Task: estimate the HISS result for SnPtLu (#157).
Answer: average DOS within approximately ±0.4 eV of the Fermi level 0.265 states/eV per atom

Q: What does PBEsol+DMFT give for a (110) slab of Zn₂CuTa (around 8 angstroms thick, outermost copper swapped out for cobalt)?
A: The largest persistent d-electron local moment in the paramagnet is 0.960 Bohr magnetons, the maximum short-time (τ = 0) d-shell moment is 1.515 Bohr magnetons and the quasiparticle mass renormalisation is 2.400.

Q: What does HSE06 give for the (10-10) surface of CrFe3Sb4 (P-3m1) (6.8 Å film)?
A: The net spin moment is 1.51 μ_B/atom.

Q: What does r2SCAN give for W₂CuYO₈ (#2)?
A: The heat of formation is -2.47 eV/atom.

Task: estimate the PBEsol+DMFT result for an atomically thin sheet of NiSn₂F₆ (#147) (1L).
Answer: largest persistent d-electron local moment in the paramagnet 1.931 Bohr magnetons and maximum short-time (τ = 0) d-shell moment 1.949 Bohr magnetons

Q: What does PET-OMat-S (machine-learned potential) give for CoCu7Al2 (Pm)?
A: The heat of formation is -0.01 eV/atom.

Q: What does r2SCAN give for ThCr2Si2-type Ir₂TbSi₂?
A: The net spin moment is 1.24 μ_B/atom.

Task: estimate the LDA result for Ir₂NbTiY (100) (#119) (6.5 Å slab).
Answer: work function φ 4.33 eV

Q: What does r2SCAN give for CdPb₂S₂Se (#1)?
A: The calculated lowest direct bandgap is 1.437 eV.

Task: estimate the r2SCAN result for Lu₂S₂Te (010) (#71) (13.1 Å slab).
Answer: conduction band minimum below the vacuum level 3.41 eV

Task: estimate the PET-MAD-S 1.6 (machine-learned potential) result for Cu₂Nb (#194) (remark: without LO-TO splitting).
Answer: highest phonon wavenumber at q = 0 (without LO–TO splitting) 331 cm^-1

Task: estimate the r2SCAN result for AgCo₃Ir₂ (112̄0) (#156) (6.6 Å slab).
Answer: surface energy per unit area 2.17 J/m2

Task: estimate the r²SCAN+D3(BJ)-ATM result for a neutral niobium-site vacancy (site 1 of 3) in Mo₅Nb₃CN₇ (#6) (vs. pure elements, 32 atoms/cell) (remark: doubtful: it includes the strain energy of another functional's geometry).
Answer: defect formation enthalpy ΔHf 2.26 eV

Task: estimate the r²SCAN+SOC result for Al₃PdIr₂Zr₃ (101̄0) (#189) (6.2 Å slab).
Answer: average DOS within approximately ±0.2 eV of the Fermi level 0.847 states/eV per atom

Task: estimate the PBEsol result for Cr substituting for Si (site 1 of 2) in Pt2Si (P31m) (1 in 9).
Answer: substitution energy E_sub 2.86 eV

Task: estimate the SevenNet-0 (machine-learned potential) result for FeBeSi (#107).
Answer: mean atomic volume 9.9 Å³ per atom

Q: What does r²SCAN+rVV10 give for Cr₃Rb₂CsSe₆ (#8)?
A: The heat of formation is -1.10 eV/atom.

Task: estimate the PBEsol result for GeTe₂ (#122).
Answer: mean atomic volume 31.7 Å³ per atom

Task: estimate the HSE06 result for MnMgRb₂F₆ (#225).
Answer: calculated widest gap in the density of states around EF 5.882 eV, calculated electronic gap between occupied and empty levels 5.882 eV and max. atomic spin moment ms 4.489 Bohr magnetons

Q: What does r2SCAN give for Al₂Ga₃N₃Sb₂ (#8) (remark: doubtful: a reported test of magnetic order or of stability may not show what is said of it)?
A: The heat of formation is -0.37 eV/atom.

Q: What does HSE06 give for Ta2Al3 (Fdd2)?
A: The average DOS within approximately ±0.2 eV of the Fermi level is 0.454 states/eV per atom.

Task: estimate the HSE06 result for rh-In₂O₃ (0001) (9.7 Å slab).
Answer: conduction band minimum below the vacuum level 4.21 eV
As measured, In2O3 (Ia-3) has an electron affinity of 4.45 eV.

Task: estimate the r2SCAN result for In₅AgNi₂Pd₂ (#156).
Answer: unit-cell edge length a 4.435 Å, c 10.88 Å, density 9.068 g/cm³, mean distance to the closest neighbouring atom 2.664 Å and minimum atomic pair distance r_min 2.612 Å

Task: estimate the r2SCAN result for Zn₃Cu₂Sc₂ (100) (#12) (12.5 Å slab).
Answer: average DOS within approximately ±0.2 eV of the Fermi level 0.657 states/eV per atom

Task: estimate the PET-OMat-S+D3(BJ) (machine-learned potential) result for AgSbGa2S5 (P3m1).
Answer: wavenumber of the lowest-lying optical phonon at the Brillouin zone centre (negative if imaginary) 11.43 cm^-1

Task: estimate the r²SCAN+SOC result for WHf₅ (#65).
Answer: average DOS within approximately ±0.4 eV of the Fermi level 1.024 states/eV per atom

Q: What does SevenNet-l3i5 (machine-learned potential) give for AlCs₂H₃F₂ (#38)?
A: The heat of formation is -1.41 eV/atom.

Q: What does r2SCAN give for ZnNi₂V (#65)?
A: The mean atomic volume is 11.6 Å³ per atom.

Task: estimate the r2SCAN result for IrO₂ (#205).
Answer: density 12.64 g/cm³, mean distance to the closest neighbouring atom 2.006 Å, unit-cell edge length a 4.902 Å and mean Ir–neighbor distance (6 nearest neighbors) 2.006 Å
In experiments on IrO2 (tetragonal, P42/mnm), the density is 11.7 g/cm³ (298 K).

Task: estimate the PBEsol result for a neutral germanium-site vacancy in SnGe₂SiO₈ (#65) (vs. pure elements, 24 atoms/cell).
Answer: defect formation enthalpy ΔHf 10.98 eV

Q: What does PBEsol+DMFT give for PtCo (#2)?
A: The largest persistent d-electron local moment in the paramagnet is 1.210 Bohr magnetons, the maximum short-time (τ = 0) d-shell moment is 1.777 Bohr magnetons and the quasiparticle mass renormalisation is 2.654.

Task: estimate the PBEsol result for Sn₂Rh₃Ca (#183).
Answer: average DOS within approximately ±0.4 eV of the Fermi level 0.521 states/eV per atom